Relaxed structures from a DFT study of these cases:
- C on O's site with added F near the interface of amorphous SiO2 on amorphous InGaZnO4
- C on O's site near the interface of amorphous SiO2 on amorphous InGaZnO4

They can include metastable forms and reference structures, such as a clean host or a free molecule. Learned potentials proposed many of the starting structures, and made any amorphous part.

A periodic cell (CGa20In20O149Si35Zn20, charge +4), relaxed in r2SCAN:
245
Lattice="11 0 0 0 11 0 0 0 26.3236" pbc="T T T"
Si 9.367 10.033 0.151
O 4.702 10.202 0.188
O 6.759 1.837 0.344
O 7.702 10.014 0.268
Zn 8.811 2.065 0.426
Zn 0.488 5.721 0.525
O 1.656 7.351 0.492
O 9.954 0.503 0.581
O 4.643 3.604 0.6
Ga 6.259 0.118 0.722
O 1.997 2.348 0.694
O 1.958 10.236 0.727
In 5.415 5.724 0.905
O 9.57 5.947 0.976
O 6.63 7.446 1.124
O 10.063 8.968 1.163
In 0.872 0.776 1.603
In 8.614 7.529 1.787
Ga 1.07 8.611 1.84
Zn 2.977 3.604 1.938
O 9.151 3.173 1.987
O 1.142 4.676 2.148
O 6.104 10.898 2.515
O 4.328 5.469 2.654
Zn 4.614 9.523 2.669
Ga 10.742 3.608 2.764
O 2.775 8.543 2.82
O 0.113 7.39 2.997
O 0.651 10.197 3.128
Zn 7.933 2.397 3.183
O 3.559 0.068 3.345
O 0.465 1.984 3.258
O 6.145 2.909 3.297
O 8.232 8.583 3.566
O 3.414 2.935 3.707
Zn 3.77 7.076 3.676
Ga 5.453 4.535 3.809
O 6.963 5.679 3.848
Zn 0.976 5.86 3.813
Zn 7.446 10.312 3.807
In 5.04 1.309 4.008
Ga 2.269 10.027 4.062
O 8.593 0.886 4.179
O 5.205 8.341 4.236
O 10.408 4.474 4.417
In 10.091 8.235 4.572
In 10.65 0.671 4.715
Zn 6.901 7.493 4.753
O 2.526 6.207 4.944
In 8.438 4.951 5.095
Ga 2.615 2.265 5.191
O 6.248 10.998 5.292
O 1.714 0.676 5.447
O 4.847 4.736 5.552
O 2.73 9.169 5.638
O 8.722 6.98 5.692
O 10.523 9.846 5.711
O 7.343 3.295 5.869
Zn 5.034 9.451 5.916
O 4.298 1.926 6.036
O 0.331 7.074 5.981
Zn 10.8 3.591 6.244
In 7.798 1.236 6.263
Ga 3.159 5.014 6.285
O 9.962 1.845 6.417
O 1.787 3.584 6.355
Ga 2.042 7.623 6.4
Ga 5.663 3.591 6.791
O 6.258 8.106 6.898
O 9.453 4.837 7.076
Ga 10.026 6.655 7.183
In 2.061 10.542 7.264
O 3.184 6.501 7.464
Zn 10.033 9.807 7.542
O 8.232 10.607 7.546
O 4.326 10.225 7.646
Ga 4.538 1.064 7.774
O 6.163 1.993 7.801
O 3.828 3.932 7.843
O 6.426 5.002 7.908
Zn 5.303 6.739 7.934
O 1.641 8.634 8.044
Ga 7.423 9.005 7.984
O 2.725 1.305 8.327
Ga 8.114 4.317 8.301
O 9.062 8.001 8.292
Zn 10.18 1.585 8.403
Ga 2.166 3.058 8.373
O 0.289 10.955 8.414
O 8.44 2.58 8.887
O 0.35 3.198 8.867
O 0.076 6.438 8.86
In 2.108 7.115 9.392
Ga 6.767 1.802 9.619
Zn 4.362 4.463 9.596
O 4.681 7.58 9.603
O 6.921 9.398 9.719
O 5.052 0.859 9.772
O 8.9 5.162 9.811
Ga 9.545 6.94 9.831
In 4.793 9.666 9.809
Zn 0.828 9.906 10.056
O 2.888 3.199 10.216
Ga 10.419 4.104 10.198
O 6.027 3.706 10.309
O 2.783 10.198 10.547
O 3.274 5.79 10.599
In 3.097 1.232 10.788
O 10.265 10.896 10.801
In 8.341 10.155 11.041
O 1.313 8.228 11.084
O 7.547 1.161 11.157
C 6.656 4.449 11.191
O 0.429 5.169 11.35
O 6.335 5.646 11.356
Ga 4.7 6.786 11.416
O 9.303 7.806 11.389
O 9.884 2.921 11.625
Zn 2.255 4.399 11.558
Ga 10.635 1.224 12.039
O 4.746 8.593 12.049
O 1.418 1.695 12.172
In 7.8 2.935 12.326
In 0.188 7.117 12.458
O 3.904 0.478 12.578
In 2.761 9.3 12.674
O 7.533 9.668 12.883
O 5.718 2.629 13.006
Zn 0.066 4.134 13.085
O 4.313 5.806 13.105
Zn 8.467 7.989 13.315
O 9.861 0.167 13.439
Si 4.916 1.294 13.539
O 2.082 4.543 13.495
O 2.081 7.253 13.54
Ga 5.747 9.239 13.583
O 10.071 5.717 13.68
O 10.32 8.537 13.763
O 1.318 10.375 13.842
Si 2.893 5.913 13.922
O 5.935 0.165 14.084
Zn 7.882 0.258 14.112
O 8.263 2.19 14.213
O 10.882 2.619 14.225
O 6.673 7.672 14.16
Si 10.763 10.019 14.213
In 1.841 1.585 14.268
In 4.975 4.009 14.507
O 4.06 9.254 14.539
O 3.923 2.118 14.574
O 6.56 5.104 14.982
Si 9.539 2.633 15.155
Si 9.721 5.623 15.278
Si 6.92 6.605 15.391
O 3.432 5.633 15.469
O 9.221 4.132 15.63
O 8.555 6.702 15.559
O 10.377 10.173 15.777
O 0.061 5.867 16.129
Si 3.975 9.623 16.142
O 1.666 1.939 16.233
O 9.684 1.636 16.398
O 7.881 10.828 16.433
O 5.39 10.297 16.517
O 2.752 10.599 16.492
O 6.268 7.166 16.737
Si 9.482 0.076 16.771
O 4.427 3.757 16.818
Si 3.486 5.104 17.042
O 3.916 8.301 17.053
O 6.154 1.741 17.209
Si 6.492 0.146 17.289
Si 2.326 0.965 17.307
O 2.003 4.822 17.564
Si 0.531 5.528 17.64
Si 5.081 7.446 17.795
Si 4.903 2.55 17.872
O 3.663 1.552 18.035
O 4.316 6.033 18.055
O 0.642 6.969 18.343
O 9.834 10.741 18.288
O 10.507 4.556 18.422
O 1.282 0.658 18.488
O 6.578 10.663 18.824
O 5.771 8.142 19.088
Si 10.842 0.65 19.206
O 10.064 2.065 19.272
O 5.357 3.236 19.252
O 2.663 8.066 19.648
Si 10.322 3.586 19.716
Si 1.209 7.368 19.791
Si 5.918 9.592 19.86
O 4.391 9.951 20.27
O 3.157 4.038 20.373
O 0.222 8.412 20.522
O 0.682 3.518 20.566
Si 4.741 3.898 20.599
O 0.074 0.032 20.664
O 9.114 4.135 20.666
O 1.372 6.03 20.671
O 5.303 5.402 20.839
Si 3.38 8.847 20.88
Si 1.798 4.535 21.073
O 6.737 9.618 21.246
Si 0.634 9.715 21.405
O 2.234 9.659 21.678
O 4.119 7.698 21.781
O 5.033 2.978 21.893
Si 5.033 6.395 22.091
Si 8.846 3.946 22.249
O 7.571 3.011 22.524
O 6.488 6.917 22.526
O 6.126 0.786 22.741
O 1.94 4.52 22.677
Si 6.815 10.321 22.73
O 10.944 9.683 22.845
Si 6.132 2.381 22.915
O 10.209 3.389 22.918
O 8.933 7.999 22.887
O 8.407 10.569 22.995
O 8.577 5.363 23.057
O 4.362 5.479 23.284
Si 7.897 6.838 23.264
Si 9.478 9.443 23.413
Si 2.929 4.946 23.862
O 6.17 9.421 23.898
O 5.737 2.785 24.455
Si 10.598 3.348 24.487
O 0.741 2.226 24.735
O 2.348 6.245 24.656
O 2.976 3.608 24.815
O 7.655 6.884 24.882
O 2.901 8.98 25.042
O 9.689 9.491 25.01
O 2.988 0.812 25.161
O 9.137 3.051 25.194
O 10.918 4.803 25.169
Si 2.233 2.269 25.391
In 8.726 5.155 25.607
Si 2.808 7.452 25.631
In 6.2 8.369 25.601
Si 3.132 10.355 25.902
Si 5.918 3.133 26.025
O 4.37 7.142 26.062
O 6.845 4.479 26.238

A periodic cell (CGa20In20O149Si35Zn20, charge +1, net moment 1 μB), relaxed in r2SCAN:
245
Lattice="11 0 0 0 11 0 0 0 26.3236" pbc="T T T"
Si 9.311 10.067 0.139
O 4.75 10.277 0.083
O 7.62 9.95 0.223
O 6.721 1.881 0.384
O 9.762 0.536 0.483
O 1.545 7.474 0.514
Zn 8.834 2.139 0.59
O 4.646 3.733 0.559
Zn 0.443 5.785 0.58
Ga 6.28 0.153 0.735
O 2.17 2.501 0.731
O 2.108 10.421 0.808
In 5.392 5.781 0.897
O 9.533 6.009 0.994
O 6.61 7.463 1.168
O 9.998 9.021 1.206
In 8.601 7.559 1.882
Ga 0.927 8.711 1.901
Zn 3.015 3.865 1.969
In 1.917 0.994 2.191
O 9.058 3.201 2.188
O 1.07 4.718 2.189
O 6.057 10.794 2.506
O 4.304 5.404 2.674
Zn 4.608 9.376 2.67
O 2.714 8.451 2.837
Ga 10.7 3.595 2.851
O -0.001 7.448 3.093
O 0.758 10.256 3.122
O 6.022 2.846 3.16
O 3.517 10.927 3.345
O 0.496 2.025 3.361
O 3.169 2.54 3.462
Zn 7.873 2.459 3.48
O 8.171 8.514 3.687
Ga 5.562 4.513 3.767
Zn 3.671 6.994 3.75
Zn 7.419 10.265 3.844
O 7.024 5.633 3.922
Zn 0.835 5.871 3.875
In 5.045 1.212 4
O 8.577 0.796 4.231
O 5.146 8.232 4.233
Ga 2.249 9.833 4.168
O 10.375 4.491 4.506
In 10.659 0.577 4.609
In 9.972 8.096 4.784
Zn 6.841 7.41 4.864
O 2.415 6.126 4.965
Ga 2.572 2.178 5.181
O 6.207 10.916 5.287
O 1.769 0.535 5.436
O 4.783 4.578 5.442
In 8.404 4.918 5.354
O 7.313 3.113 5.574
O 2.696 8.982 5.704
O 10.672 9.772 5.667
O 4.281 1.885 5.94
O 8.623 6.933 5.905
Zn 5.049 9.347 5.931
O 0.202 6.985 6.167
O 1.856 3.525 6.303
Zn 10.84 3.527 6.281
Ga 3.162 4.944 6.271
In 7.892 1.159 6.357
O 10.092 1.713 6.369
Ga 1.93 7.502 6.523
Ga 5.664 3.471 6.701
O 6.197 7.946 6.867
O 9.444 4.646 7.242
O 8.218 10.239 7.34
In 2.103 10.439 7.294
O 3.226 6.421 7.416
Zn 10.074 10.095 7.426
Ga 10.012 6.467 7.514
O 6.181 1.825 7.621
O 4.297 10.13 7.578
Ga 4.558 0.948 7.696
O 6.559 4.897 7.664
O 3.998 3.906 7.878
Zn 5.264 6.573 7.925
Ga 7.493 8.659 7.972
O 1.627 8.55 8.149
O 2.79 1.261 8.265
Ga 2.399 3.041 8.431
O 0.371 10.958 8.44
Zn 10.374 1.652 8.451
O 8.492 2.178 8.515
Ga 7.988 4.027 8.585
O 8.78 7.422 8.613
O 0.462 6.062 8.728
O 0.584 3.178 8.835
In 2.344 7.008 9.448
Ga 6.816 1.531 9.484
O 4.572 7.571 9.511
O 5.095 0.709 9.664
Ga 10.863 4.639 9.732
O 6.963 9.193 9.678
Zn 4.82 4.182 9.781
In 4.835 9.598 9.837
O 6.61 3.365 9.942
O 9.031 4.891 9.9
Zn 0.885 9.708 10.016
O 3.135 3.105 10.256
Ga 8.257 6.611 10.32
O 2.8 10.136 10.506
O 3.531 5.614 10.594
In 3.084 1.137 10.808
O 10.405 10.668 10.87
O 7.679 0.9 10.987
In 8.464 9.908 10.99
O 1.411 8.085 11.075
C 6.67 5.935 11.319
O 0.592 5.123 11.355
Ga 4.891 6.757 11.402
O 9.879 2.725 11.502
O 9.206 7.711 11.471
Zn 2.403 4.347 11.572
In 7.821 2.938 11.801
Ga 10.699 1.122 12.013
O 4.734 8.609 12.021
O 1.454 1.744 12.167
O 7.016 4.989 12.235
In 0.153 7.079 12.399
O 3.961 0.476 12.554
O 5.841 2.533 12.56
Zn 10.731 4.025 12.734
In 2.74 9.171 12.689
O 7.508 9.638 12.829
O 4.326 5.807 13.158
O 9.885 0.166 13.445
Si 5.002 1.366 13.394
Zn 8.434 7.976 13.404
O 2.176 4.402 13.524
O 2.055 7.112 13.517
O 10.069 5.66 13.624
Ga 5.745 9.291 13.56
Zn 7.9 0.397 13.734
O 1.305 10.229 13.726
In 5.529 4.208 13.839
O 10.292 8.492 13.753
O 8.241 2.329 13.939
O 5.987 0.249 14.038
Si 2.903 5.821 13.991
In 2.001 2.288 14.185
O 10.873 2.767 14.188
O 6.621 7.721 14.248
Si 10.786 9.975 14.179
O 4.179 2.43 14.342
O 4.077 9.268 14.528
Si 9.46 2.67 14.992
Si 9.702 5.582 15.215
O 6.36 5.212 15.333
Si 6.909 6.695 15.5
O 8.563 6.707 15.494
O 9.109 4.132 15.586
O 3.298 5.733 15.556
O 10.373 10.143 15.747
O 0.025 5.8 16.112
Si 3.97 9.668 16.117
O 9.599 1.626 16.208
O 1.835 2.049 16.156
O 5.34 10.426 16.477
O 2.702 10.587 16.476
O 7.852 10.789 16.492
Si 9.448 0.084 16.675
O 4.333 3.747 16.942
O 6.412 7.352 16.88
Si 3.494 5.121 17.051
O 3.969 8.365 17.062
Si 2.372 1.005 17.228
Si 6.478 0.191 17.283
O 6.195 1.795 17.26
Si 0.518 5.559 17.63
O 2.003 4.905 17.656
Si 5.107 7.5 17.825
Si 4.894 2.561 17.89
O 3.716 1.469 18.029
O 4.365 6.076 18.032
O 9.847 10.826 18.207
O 0.571 7.035 18.293
O 1.266 0.807 18.385
O 10.494 4.621 18.471
O 6.5 10.682 18.824
Si 10.847 0.719 19.122
O 5.69 8.169 19.192
O 10.055 2.123 19.272
O 5.336 3.177 19.326
O 2.601 8.156 19.61
Si 10.303 3.636 19.743
Si 1.163 7.419 19.732
Si 5.858 9.647 19.885
O 4.338 10.016 20.33
O 3.117 4.004 20.427
O 0.164 8.422 20.512
O 0.098 0.057 20.566
O 0.637 3.572 20.637
Si 4.707 3.884 20.626
O 1.381 6.069 20.583
O 9.095 4.157 20.714
O 5.236 5.405 20.841
Si 3.322 8.886 20.871
Si 1.776 4.594 21.078
O 6.705 9.702 21.257
Si 0.573 9.745 21.369
O 4.054 7.715 21.748
O 2.163 9.659 21.693
O 5.013 3.017 21.956
Si 4.992 6.433 22.066
Si 8.828 3.96 22.297
O 6.467 6.947 22.441
O 7.569 2.997 22.547
O 1.907 4.692 22.682
O 6.074 0.811 22.825
O 10.847 9.758 22.793
Si 6.748 10.338 22.766
O 8.895 8.008 22.876
Si 6.117 2.409 22.962
O 10.177 3.424 23.006
O 8.517 5.383 23.085
O 8.332 10.573 23.087
O 4.347 5.571 23.31
Si 7.832 6.867 23.253
Si 9.426 9.446 23.44
Si 2.905 5.054 23.882
O 6.078 9.372 23.857
O 5.757 2.86 24.487
Si 10.581 3.418 24.579
O 2.341 6.339 24.712
O 0.748 2.329 24.828
O 2.968 3.696 24.788
O 7.554 6.92 24.862
O 9.665 9.404 25.03
O 3.01 0.916 25.134
O 2.834 9.076 25.07
O 10.91 4.908 25.185
O 9.143 3.143 25.324
Si 2.258 2.362 25.43
In 8.706 5.245 25.616
In 6.17 8.449 25.647
Si 2.741 7.563 25.696
Si 3.156 10.462 25.893
Si 5.942 3.193 26.059
O 4.294 7.263 26.176
O 6.872 4.532 26.286

A periodic cell (CGa20In20O149Si35Zn20, charge +2), relaxed in r2SCAN:
245
Lattice="11 0 0 0 11 0 0 0 26.3236" pbc="T T T"
O 6.881 4.565 0.006
Si 9.32 10.107 0.088
O 4.723 10.318 0.12
O 7.625 9.997 0.187
O 9.781 0.575 0.423
O 6.726 1.927 0.413
Zn 8.873 2.177 0.535
Zn 0.469 5.83 0.518
O 1.573 7.51 0.508
O 4.634 3.784 0.559
Ga 6.284 0.19 0.718
O 2.144 2.531 0.715
O 2.064 10.421 0.829
In 5.409 5.833 0.9
O 9.568 6.086 0.948
O 6.617 7.526 1.163
O 10.021 9.081 1.167
Ga 0.953 8.792 1.849
Zn 3.063 3.902 1.943
In 8.623 7.61 1.855
O 9.159 3.326 2.069
O 1.157 4.806 2.143
In 1.933 1.044 2.184
O 6.084 10.856 2.501
O 4.383 5.461 2.702
Zn 4.665 9.43 2.659
Ga 10.781 3.691 2.798
O 2.777 8.496 2.832
O 0.046 7.546 3.066
O 6.059 2.931 3.166
O 0.754 10.272 3.2
O 0.529 2.1 3.334
Zn 7.921 2.625 3.307
O 3.541 10.99 3.321
O 3.207 2.58 3.434
O 8.206 8.613 3.627
Zn 3.762 7.046 3.735
Ga 5.672 4.607 3.796
Zn 0.933 5.992 3.809
Zn 7.519 10.386 3.78
O 7.129 5.737 3.899
In 5.083 1.279 3.983
O 8.598 0.991 4.103
Ga 2.315 9.867 4.129
O 5.203 8.313 4.265
O 10.463 4.642 4.425
In 10.663 0.698 4.617
In 10.037 8.299 4.718
Zn 6.931 7.508 4.826
O 2.488 6.217 4.973
Ga 2.57 2.222 5.14
O 6.326 0 5.281
In 8.541 5.051 5.36
O 1.697 0.607 5.46
O 4.897 4.672 5.471
O 7.392 3.33 5.56
O 2.763 9.141 5.728
O 10.045 10.056 5.732
O 4.226 1.772 5.896
O 8.726 7.057 5.859
Zn 5.16 9.429 5.935
O 0.318 7.313 6.122
In 7.949 1.335 6.186
O 1.91 3.614 6.205
Zn 10.95 3.76 6.205
O 10.098 1.979 6.276
Ga 3.245 4.993 6.276
Ga 2.082 7.594 6.46
Ga 5.825 3.707 6.791
O 6.32 8.052 6.914
O 9.651 4.885 7.269
In 2.191 10.605 7.297
O 3.329 6.533 7.392
Ga 10.105 6.754 7.435
O 6.292 2.04 7.544
Ga 4.735 1.046 7.621
Zn 10.074 9.989 7.639
O 4.424 10.209 7.61
O 4.046 3.979 7.796
O 6.695 5.039 7.82
O 8.043 10.754 7.781
Zn 5.404 6.628 8.028
Ga 7.581 8.86 7.966
Zn 10.516 1.817 8.227
O 1.77 8.726 8.212
O 9.321 8.27 8.279
O 0.417 0.1 8.428
O 2.982 1.3 8.391
Ga 2.6 3.109 8.489
O 8.649 2.333 8.597
O 0.55 6.275 8.681
O 0.782 3.271 8.838
Ga 7.983 4.088 8.821
Ga 7.423 0.957 9.148
In 2.423 7.072 9.37
Ga 10.981 4.783 9.54
O 5.532 0.765 9.563
O 4.612 7.567 9.592
O 6.952 9.058 9.695
In 4.894 9.646 9.744
O 9.176 5.043 9.898
Zn 0.97 9.589 9.9
Zn 5.179 2.728 10.274
O 6.885 3.536 10.285
O 3.265 2.999 10.374
O 2.975 10.123 10.619
O 3.288 5.719 10.653
O 8.087 0.527 10.857
In 2.717 1.085 10.885
O 10.415 10.187 10.854
In 8.506 9.35 11.034
O 1.504 8.09 11.17
O 0.534 5.019 11.312
Ga 4.586 6.727 11.447
O 6.386 6.08 11.496
O 9.714 2.608 11.551
Zn 2.463 4.323 11.582
Ga 8.793 5.544 11.634
Ga 10.301 0.832 11.704
O 9.183 7.332 11.738
In 7.714 2.361 11.855
O 1.034 1.559 11.976
O 5.644 2.152 12.148
O 4.679 8.489 12.114
C 6.915 5.15 12.161
In 0.277 6.949 12.409
Zn 0.003 3.658 12.649
In 2.677 9.007 12.796
O 3.455 0.918 12.941
O 7.543 9.369 12.918
O 4.283 5.694 13.154
Si 4.956 1.363 13.42
O 9.79 10.985 13.37
O 2.125 4.235 13.483
O 10.017 5.419 13.48
O 2.036 6.962 13.604
Ga 5.684 9.094 13.598
O 5.829 0.018 13.694
Zn 8.531 7.894 13.705
O 10.447 8.373 13.805
O 1.284 10.29 13.825
In 5.695 4.22 13.889
Zn 7.8 0.072 13.951
O 8.102 2.032 13.989
Si 2.869 5.615 14.008
In 1.692 1.5 14.058
O 10.805 2.563 14.223
Si 10.741 9.908 14.179
O 6.521 7.672 14.477
O 4.913 2.473 14.567
O 3.961 9.165 14.558
Si 9.361 2.499 14.955
Si 9.673 5.388 15.104
O 8.581 6.596 15.348
O 8.956 3.994 15.43
O 6.321 5.174 15.528
O 3.305 5.573 15.556
Si 6.914 6.625 15.658
O 10.288 10.091 15.73
O 2.116 1.844 15.958
O 10.98 5.59 16.013
Si 3.96 9.577 16.148
O 9.534 1.563 16.251
O 5.26 10.523 16.292
O 7.778 10.726 16.371
O 2.642 10.361 16.631
Si 9.371 0.018 16.683
O 4.284 3.628 17.044
Si 3.485 5.014 17.072
O 6.622 7.221 17.118
O 4.214 8.31 17.089
Si 6.406 0.117 17.234
Si 2.384 0.882 17.203
O 6.193 1.711 17.375
O 1.971 4.845 17.643
Si 0.475 5.457 17.566
Si 5.217 7.363 17.932
Si 4.856 2.448 17.97
O 4.375 5.988 18.023
O 3.686 1.33 18.076
O 1.117 0.877 18.198
O 0.494 6.959 18.178
O 9.744 10.767 18.213
O 10.446 4.532 18.409
O 6.445 10.434 18.693
Si 10.781 0.703 19.068
O 9.964 2.079 19.278
O 5.697 7.995 19.349
O 5.278 3.047 19.414
O 2.533 8.068 19.515
Si 1.074 7.365 19.629
Si 10.255 3.595 19.725
Si 5.819 9.54 19.891
O 4.281 9.914 20.246
O 3.078 4.034 20.427
O 0.089 8.403 20.382
O 0.148 0.032 20.474
O 1.25 6.028 20.509
O 0.604 3.527 20.6
Si 4.656 3.838 20.668
O 9.058 4.159 20.68
O 5.257 5.337 20.844
Si 3.259 8.785 20.786
Si 1.71 4.587 21.056
O 6.653 9.755 21.246
Si 0.531 9.692 21.279
O 2.11 9.555 21.619
O 3.98 7.626 21.679
O 4.913 3.002 22.026
Si 4.965 6.392 22.037
Si 8.779 3.974 22.264
O 6.413 6.967 22.427
O 7.506 3.024 22.507
O 1.848 4.732 22.658
O 10.793 9.738 22.693
O 8.838 8.021 22.848
Si 6.713 10.365 22.767
O 6.04 0.832 22.863
Si 6.075 2.431 22.987
O 10.139 3.441 22.96
O 8.476 5.398 23.042
O 8.301 10.592 23.064
Si 7.786 6.873 23.227
O 4.315 5.551 23.288
Si 9.392 9.454 23.394
O 6.045 9.386 23.846
Si 2.867 5.06 23.859
O 5.763 2.898 24.516
Si 10.55 3.444 24.532
O 2.333 6.351 24.707
O 0.707 2.347 24.804
O 2.93 3.699 24.759
O 7.524 6.922 24.841
O 9.664 9.431 24.981
O 2.962 0.922 25.148
O 10.893 4.927 25.147
O 2.833 9.101 25.07
O 9.102 3.183 25.263
Si 2.215 2.377 25.415
In 8.703 5.278 25.611
In 6.174 8.474 25.631
Si 2.754 7.58 25.678
Si 3.131 10.477 25.909
Si 5.943 3.235 26.084
O 4.309 7.284 26.147

A periodic cell (CGa20In20O149Si35Zn20, charge +2), relaxed in r2SCAN:
245
Lattice="11 0 0 0 11 0 0 0 26.3236" pbc="T T T"
Si 9.321 10.071 0.138
O 4.747 10.266 0.097
O 7.629 9.948 0.231
O 6.73 1.88 0.382
O 9.777 0.534 0.506
O 1.557 7.468 0.506
Zn 8.849 2.136 0.551
O 4.656 3.727 0.558
Zn 0.446 5.789 0.573
Ga 6.284 0.15 0.729
O 2.17 2.495 0.73
O 2.097 10.403 0.807
In 5.397 5.778 0.886
O 9.534 6.012 0.989
O 6.597 7.472 1.167
O 10.009 9.017 1.198
In 8.59 7.568 1.851
Ga 0.937 8.717 1.874
Zn 3.029 3.859 1.955
In 1.906 0.987 2.179
O 9.087 3.207 2.154
O 1.085 4.717 2.183
O 6.055 10.808 2.507
O 4.316 5.404 2.674
Zn 4.61 9.383 2.651
Ga 10.721 3.592 2.839
O 2.734 8.452 2.825
O 0.031 7.449 3.08
O 0.752 10.247 3.128
O 6.038 2.851 3.183
O 3.509 10.934 3.342
O 0.512 2.027 3.379
Zn 7.882 2.439 3.392
O 3.179 2.55 3.463
Zn 3.688 6.996 3.74
O 8.175 8.523 3.668
Ga 5.567 4.519 3.774
Zn 7.422 10.274 3.83
O 7.027 5.642 3.912
Zn 0.86 5.873 3.856
In 5.037 1.219 3.998
Ga 2.254 9.822 4.15
O 8.57 0.82 4.216
O 5.153 8.248 4.242
O 10.392 4.481 4.502
In 10.648 0.578 4.611
In 9.983 8.099 4.747
Zn 6.853 7.422 4.846
O 2.431 6.127 4.965
Ga 2.548 2.17 5.162
In 8.43 4.919 5.306
O 6.219 10.933 5.29
O 1.738 0.535 5.443
O 4.795 4.594 5.457
O 7.299 3.161 5.631
O 2.685 8.99 5.7
O 10.597 9.783 5.677
O 4.25 1.865 5.934
O 8.635 6.931 5.883
Zn 5.058 9.36 5.928
O 0.214 6.994 6.14
In 7.861 1.181 6.335
O 1.841 3.517 6.31
Zn 10.816 3.521 6.288
Ga 3.159 4.937 6.265
O 10.053 1.713 6.384
Ga 1.939 7.501 6.512
Ga 5.677 3.511 6.725
O 6.211 7.968 6.883
O 9.422 4.667 7.241
In 2.076 10.436 7.284
O 3.229 6.417 7.419
Zn 10.029 10.102 7.436
O 8.171 10.325 7.439
Ga 10.013 6.486 7.469
O 6.155 1.857 7.633
O 4.294 10.131 7.578
Ga 4.534 0.958 7.672
O 6.501 4.92 7.784
O 3.966 3.883 7.867
Zn 5.244 6.608 7.912
Ga 7.482 8.705 7.993
O 1.632 8.548 8.146
O 2.762 1.245 8.27
Ga 2.346 3.025 8.378
Zn 10.329 1.641 8.456
O 0.344 10.95 8.451
O 8.463 2.223 8.565
Ga 7.988 4.059 8.607
O 8.838 7.502 8.585
O 0.471 6.072 8.703
O 0.537 3.176 8.816
In 2.347 7.003 9.437
Ga 6.789 1.566 9.475
O 4.552 7.573 9.529
O 5.067 0.722 9.652
Zn 4.76 4.099 9.743
Ga 10.86 4.661 9.701
O 6.952 9.127 9.736
In 4.823 9.61 9.816
O 9.033 4.951 9.895
O 6.576 3.39 10.04
Zn 0.855 9.694 10.007
O 3.065 3.098 10.225
Ga 8.329 6.693 10.263
O 2.781 10.118 10.52
O 3.567 5.582 10.6
In 3.04 1.13 10.766
O 10.369 10.659 10.882
O 7.582 0.87 10.991
In 8.425 9.921 11.046
O 1.403 8.07 11.066
O 0.58 5.106 11.346
C 6.726 6.016 11.368
Ga 4.844 6.769 11.424
O 9.791 2.7 11.533
O 9.198 7.73 11.513
Zn 2.388 4.327 11.569
In 7.748 2.804 11.906
Ga 10.658 1.109 12.02
O 4.737 8.607 12.031
O 1.411 1.737 12.15
O 7.015 5.114 12.164
In 0.159 7.072 12.399
O 3.956 0.501 12.509
O 5.791 2.62 12.701
Zn 10.671 4.019 12.701
In 2.739 9.202 12.677
O 7.537 9.635 12.918
O 4.351 5.779 13.173
Si 4.974 1.347 13.407
O 9.887 0.157 13.479
O 2.212 4.375 13.523
O 2.066 7.107 13.504
Zn 8.487 7.999 13.494
O 10.067 5.661 13.617
Ga 5.745 9.272 13.573
O 1.333 10.274 13.746
O 10.353 8.495 13.779
O 5.964 0.235 14.027
Zn 7.91 0.327 13.969
O 8.222 2.279 14.021
Si 2.904 5.817 13.97
In 1.925 2.223 14.181
O 10.846 2.787 14.177
In 5.271 4.113 14.154
O 6.607 7.681 14.227
Si 10.819 9.987 14.204
O 4.103 2.316 14.425
O 4.071 9.268 14.523
Si 9.461 2.678 15.026
Si 9.718 5.589 15.214
O 6.471 5.166 15.296
O 3.353 5.698 15.53
Si 6.924 6.677 15.485
O 8.583 6.733 15.471
O 9.117 4.147 15.601
O 10.406 10.152 15.772
O 0.043 5.81 16.102
Si 3.977 9.661 16.116
O 9.646 1.644 16.245
O 1.783 2.029 16.159
O 7.873 10.827 16.42
O 5.367 10.394 16.462
O 2.722 10.591 16.482
Si 9.477 0.099 16.692
O 4.378 3.753 16.883
O 6.407 7.318 16.859
Si 3.502 5.116 17.049
O 3.976 8.349 17.048
Si 2.354 1.001 17.231
O 6.187 1.783 17.234
Si 6.494 0.183 17.261
O 2.013 4.883 17.626
Si 0.531 5.556 17.625
Si 5.114 7.491 17.82
Si 4.899 2.562 17.875
O 3.696 1.504 18.013
O 4.369 6.066 18.029
O 9.82 10.826 18.229
O 0.607 7.029 18.285
O 1.256 0.772 18.389
O 10.504 4.618 18.456
O 6.548 10.666 18.794
Si 10.84 0.714 19.14
O 5.718 8.166 19.17
O 10.059 2.125 19.27
O 5.341 3.2 19.294
O 2.631 8.153 19.6
Si 10.312 3.639 19.738
Si 1.192 7.417 19.729
Si 5.888 9.644 19.868
O 4.366 10.019 20.294
O 3.13 3.997 20.413
O 0.193 8.424 20.501
O 0.09 0.056 20.583
O 0.652 3.572 20.62
Si 4.721 3.892 20.614
O 1.407 6.066 20.576
O 9.108 4.171 20.707
O 5.24 5.415 20.827
Si 3.348 8.897 20.856
Si 1.791 4.588 21.072
O 6.728 9.703 21.241
Si 0.593 9.743 21.369
O 4.08 7.731 21.741
O 2.189 9.679 21.669
O 5.042 3.018 21.934
Si 5.004 6.439 22.059
Si 8.845 3.969 22.291
O 6.481 6.944 22.438
O 7.589 3.001 22.541
O 1.919 4.675 22.675
O 6.097 0.814 22.807
O 10.879 9.736 22.798
Si 6.775 10.342 22.752
Si 6.138 2.411 22.95
O 8.907 8.009 22.877
O 10.2 3.435 22.99
O 8.531 5.386 23.088
O 8.361 10.577 23.062
O 4.353 5.571 23.297
Si 7.844 6.87 23.253
Si 9.446 9.447 23.434
O 6.106 9.382 23.849
Si 2.914 5.046 23.874
O 5.768 2.856 24.477
Si 10.594 3.42 24.565
O 2.344 6.332 24.7
O 0.754 2.327 24.822
O 2.978 3.691 24.787
O 7.561 6.923 24.863
O 9.672 9.421 25.026
O 3.014 0.909 25.142
O 2.84 9.071 25.064
O 10.917 4.904 25.185
O 9.147 3.142 25.294
Si 2.264 2.358 25.426
In 8.715 5.242 25.606
In 6.171 8.448 25.633
Si 2.748 7.554 25.682
Si 3.154 10.452 25.893
Si 5.95 3.191 26.049
O 4.301 7.253 26.158
O 6.88 4.53 26.281
